formula	system	functional	remark	result
gaseous TiCl(OMe)	name: chloro(methoxo)titanium	r2SCAN-D4//ωB97X-D3(BJ)	not checked against measurements	vertical IP 7.34 eV; AIE 7.06 eV; vertical first electron affinity 0.65 eV; AEA 0.69 eV; vertical detachment energy of the anion 0.72 eV
gaseous Ta(tBu)Cl4	name: (tert-butyl)tetrachlorotantalum	B2GP-PLYP-D3(BJ)//ωB97X-D3(BJ)	not checked against measurements	vertical IP 9.95 eV; AIE 8.14 eV; vertical first electron affinity 1.79 eV; AEA 2.08 eV; vertical detachment energy of the anion 2.32 eV
gaseous CrS2	name: chromium disulfide	PBE0-D3(BJ)//ωB97X-D3(BJ)	not checked against measurements	vertical IP 8.75 eV; adiabatic ionisation energy to the rearranged cation 6.56 eV; vertical detachment energy of the anion 3.67 eV
gaseous Si(OSiH3)	name: (siloxo)silicon	CCSD(T)//ωB97X-D3(BJ)	not checked against measurements	vertical IP 6.70 eV; AIE 6.23 eV; vertical first electron affinity 0.55 eV; AEA 0.77 eV; vertical detachment energy of the anion 1.00 eV
gaseous SnHF2	name: difluorohydridotin	B2GP-PLYP-D3(BJ)//ωB97X-D3(BJ)	not checked against measurements	vertical IP 10.02 eV; AIE 8.95 eV; vertical first electron affinity 2.45 eV; AEA 3.01 eV; vertical detachment energy of the anion 3.35 eV
gaseous LaCp3	name: tris(cyclopentadienyl)lanthanum	ωB97M-V//ωB97X-D3(BJ)	not checked against measurements; far from the other functionals	vertical IP 7.68 eV
gaseous BMe2(PH3)	name: dimethyl(phosphine)boron	ωB97M-V//ωB97X-D3(BJ)	not checked against measurements	vertical IP 5.94 eV; AIE 5.46 eV; AEA 0.43 eV; vertical detachment energy of the anion 2.31 eV
gaseous NHF	name: fluorohydridonitrogen	CCSD(T)//ωB97X-D3(BJ)	not checked against measurements; spin-contaminated	vertical IP 12.04 eV
gaseous Zr(OEt)3	name: triethoxozirconium	PBE0-D3(BJ)//ωB97X-D3(BJ)	not checked against measurements	vertical IP 5.97 eV; AIE 5.72 eV; vertical first electron affinity 0.14 eV; AEA 0.20 eV; vertical detachment energy of the anion 0.22 eV
gaseous HO2	name: hydroperoxyl radical	B2GP-PLYP-D3(BJ)//ωB97X-D3(BJ)	not checked against measurements	vertical IP 11.48 eV; vertical first electron affinity 0.43 eV; vertical detachment energy of the anion 1.38 eV
gaseous Ir(OH)3	name: trihydroxoiridium	CCSD(T)//ωB97X-D3(BJ)	not checked against measurements	vertical IP 8.96 eV; AIE 8.80 eV; vertical first electron affinity 0.33 eV; AEA 1.34 eV; vertical detachment energy of the anion 2.26 eV
gaseous BaH	name: barium monohydride	r2SCAN-D4//ωB97X-D3(BJ)	not checked against measurements	vertical IP 4.75 eV; AIE 4.72 eV; vertical first electron affinity 0.63 eV; AEA 0.65 eV; vertical detachment energy of the anion 0.67 eV
gaseous GeH(SiH3)	name: hydrido(silyl)germanium	B2GP-PLYP-D3(BJ)//ωB97X-D3(BJ)	-	vertical IP 8.71 eV
gaseous RhOCl	name: chlorooxorhodium	CCSD(T)//ωB97X-D3(BJ)	not checked against measurements	vertical IP 10.05 eV; AEA 2.94 eV; vertical detachment energy of the anion 3.16 eV
gaseous SiHCl2	name: dichlorosilyl radical	ωB97M-V//ωB97X-D3(BJ)	not checked against measurements	vertical IP 8.82 eV; vertical first electron affinity 1.51 eV; vertical detachment energy of the anion 3.11 eV
gaseous BBrI	name: bromoiodoboron	B2GP-PLYP-D3(BJ)//ωB97X-D3(BJ)	not checked against measurements	vertical IP 8.03 eV; vertical first electron affinity 0.84 eV; AEA 1.64 eV; vertical detachment energy of the anion 2.49 eV
gaseous CF3CF=CH2	name: 2,3,3,3-tetrafluoropropene	CCSD(T)//ωB97X-D3(BJ)	-	vertical IP 11.37 eV; AIE 10.87 eV
gaseous SiF2(OSiMe3)	name: difluoro(trimethylsiloxo)silicon	ωB97M-V//ωB97X-D3(BJ)	not checked against measurements	vertical IP 9.06 eV; adiabatic ionisation energy to the rearranged cation 5.78 eV; vertical first electron affinity 1.22 eV; AEA 2.23 eV; vertical detachment energy of the anion 3.18 eV
gaseous MoF2Cl4	name: tetrachlorodifluoromolybdenum	PBE0-D3(BJ)//ωB97X-D3(BJ)	not checked against measurements	vertical IP 11.03 eV; AIE 10.21 eV; vertical first electron affinity 4.57 eV; AEA 4.82 eV; vertical detachment energy of the anion 4.96 eV
gaseous Al(OH)3	name: trihydroxoaluminium	r2SCAN-D4//ωB97X-D3(BJ)	not checked against measurements	vertical IP 10.97 eV; AIE 10.51 eV
gaseous NiI	name: nickel monoiodide	PBE0-D3(BJ)//ωB97X-D3(BJ)	not checked against measurements; the double hybrid and the other functionals disagree; includes a large, rough spin-orbit shift	vertical IP 8.43 eV
gaseous AlMe(NHtBu)	name: (tert-butylamido)(methyl)aluminium	r2SCAN-D4//ωB97X-D3(BJ)	not checked against measurements	vertical IP 7.09 eV; AIE 5.93 eV; vertical first electron affinity 0.48 eV; AEA 0.82 eV; vertical detachment energy of the anion 1.07 eV
gaseous Bi(OH)3	name: trihydroxobismuth	ωB97M-V//ωB97X-D3(BJ)	not checked against measurements	vertical IP 10.55 eV; AIE 9.96 eV; AEA 0.62 eV; vertical detachment energy of the anion 2.31 eV
gaseous BiBr	name: bismuth monobromide	ωB97M-V//ωB97X-D3(BJ)	not checked against measurements	vertical IP 8.07 eV; AIE 8.03 eV; vertical first electron affinity 1.58 eV; AEA 1.79 eV; vertical detachment energy of the anion 1.80 eV
gaseous HfCl2(NH2)	name: amidodichlorohafnium	r2SCAN-D4//ωB97X-D3(BJ)	not checked against measurements	vertical IP 7.39 eV; AIE 7.12 eV; vertical first electron affinity 0.64 eV; AEA 0.74 eV; vertical detachment energy of the anion 0.99 eV
gaseous CHF2CF2CHF2	name: 1,1,2,2,3,3-hexafluoropropane	r2SCAN-D4//ωB97X-D3(BJ)	this method's mean absolute error is over its lab check's limit	vertical IP 11.67 eV
gaseous CuCl(PMe3)	name: chloro(trimethylphosphine)copper	r2SCAN-D4//ωB97X-D3(BJ)	not checked against measurements; the double hybrid and the other functionals disagree	vertical IP 8.52 eV; AIE 8.28 eV
gaseous GaCl2(OH2)	name: aquadichlorogallium	r2SCAN-D4//ωB97X-D3(BJ)	not checked against measurements	vertical IP 8.64 eV; AIE 7.10 eV; vertical first electron affinity 1.69 eV; electron affinity (adiabatic, anion in loosely held pieces) 2.80 eV; vertical photodetachment energy of the anion (loosely associated fragments) 4.01 eV
gaseous MgMe2	name: dimethylmagnesium	PBE0-D3(BJ)//ωB97X-D3(BJ)	not checked against measurements	vertical IP 8.45 eV; AIE 8.06 eV
gaseous LuBr	name: lutetium monobromide	B2GP-PLYP-D3(BJ)//ωB97X-D3(BJ)	not checked against measurements	vertical IP 7.01 eV; AIE 6.98 eV
gaseous NiI2	name: nickel diiodide	PBE0-D3(BJ)//ωB97X-D3(BJ)	not checked against measurements	vertical IP 9.29 eV; AEA 3.19 eV
gaseous Ti(MeCp)I3	name: triiodo(methylcyclopentadienyl)titanium	B2GP-PLYP-D3(BJ)//ωB97X-D3(BJ)	not checked against measurements	vertical IP 8.31 eV; adiabatic ionisation energy to the rearranged cation 8.27 eV; AEA 2.06 eV